First-principles data

ZrCo5 (F-43m) / MACE-MPA-0 (machine-learned potential) / V/N: 12.8 Å³ per atom
MgBe4SSe4 (I-4m2) / PET-MAD-S 1.6 (machine-learned potential) / G_Hill: 42.53 GPa / Hill Young's modulus E_H: 106.6 GPa / C11: 144.0 GPa / C12: 19.90 GPa / C13: 49.72 GPa / C33: 121.3 GPa
NaAsTe₂ (R3̄m, no. 166) / mBEEF / electron effective mass m*: 0.13 m0
ScZrZn₆ (P6̄m2, no. 187) / OFR2 / DOS within ~0.2 eV of E_F: 0.399 states/eV per atom